{"formula": "Mn3Rh2Pt", "sg": "P-3m1", "xc": "GGA-PBEsol", "minimum optical phonon frequency ω_min at the Γ point (imaginary modes negative) [cm-1]": 74.25}
{"formula": "(100) Cu8Al surface", "sg": "No. 139", "case": "7.6-Å-thick slab", "xc": "GGA-PBEsol", "remark": "doubtful", "WF [eV]": 4.59}
{"formula": "Ag2HgSiS3Te", "sg": "No. 8", "xc": "PET-MAD-S 1.6 (machine-learned potential)", "bulk modulus B0 [GPa]": 47}
{"formula": "CuPtSb", "sg": "F-43m", "case": "neutral Cu vacancy, 24-atom cell, from the pure elements", "xc": "HSE", "remark": "doubtful: it includes the strain energy of another functional's geometry", "formation enthalpy [eV]": 0.59}
{"formula": "Ta8VCrC8", "sg": "P4/m", "xc": "PET-OMat-S (machine-learned potential)", "average volume per atom [A^3/atom]": 11.8}
{"formula": "Fe2InGa3Se8", "sg": "No. 5", "xc": "PET-OMat-S (machine-learned potential)", "formation energy from the elements [eV per atom]": -0.43}
{"formula": "Zr5Ge3", "sg": "No. 193", "case": "Ta_{Zr} defect (15-fold site), 10% Ta substitution", "xc": "rev-vdW-DF2", "density of states within about 0.4 eV of the Fermi energy [states/eV per atom]": 0.600}
{"formula": "Zr3TeSe2", "sg": "No. 155", "xc": "r²SCAN", "average volume per atom [A^3/atom]": 21.6}
{"formula": "Pb3Sn2S2Se3", "sg": "R3m", "case": "Br substituting for S (next to 6 Pb), 25% Br", "xc": "vdW-DF-C09", "calculated E_gap (HOMO-LUMO) [eV]": 0.000}
{"formula": "RbScSe2O6", "sg": "No. 186", "case": "S_{O} defect (4-fold site), 1/24 substitution", "xc": "r²SCAN", "energy of substitution [eV]": 2.69}
{"formula": "TiPd2", "sg": "I4/mmm", "case": "W substituting for Pd, 1 in 18", "xc": "r²SCAN", "lattice parameter along the a axis [Å]": 3.217, "cell length c [Å]": 8.873, "⟨d⟩ from the doped site to its 14 NNs [Å]": 2.890, "atomic volume change ΔΩ/Ω0 [%]": 0.546}
{"formula": "Y2Pt5Si2", "sg": "P4/mmm", "xc": "r²SCAN", "density of states within about 0.4 eV of the Fermi energy [states/eV per atom]": 0.370}
{"formula": "Mg3ZnO4", "sg": "No. 15", "case": "neutral Zn_{Mg} defect (site 2 of 2), 32-atom supercell", "xc": "HSE", "calculated widest band gap in the vicinity of the Fermi level [eV]": 4.801, "calculated E_gap (HOMO-LUMO) [eV]": 4.801}
{"formula": "Ti6Si2C", "sg": "No. 189", "xc": "r²SCAN", "density of states within about 0.4 eV of the Fermi energy [states/eV per atom]": 0.469, "formation energy referenced to the P-62m phases of Ti2Si and Ti2C [meV per atom]": -75.14}
{"formula": "(010) Fe2CoNi3 surface", "sg": "No. 65", "case": "10.4-Å-thick slab", "xc": "r²SCAN", "surface formation energy [J m⁻²]": 2.58}
{"formula": "HfPdTe4", "sg": "No. 164", "case": "P_{Te} defect (next to 3 Pd), 1/16 substitution", "xc": "r2SCAN+SOC", "remark": "doubtful: it includes the strain energy of another functional's geometry", "energy of substitution [eV]": 0.74}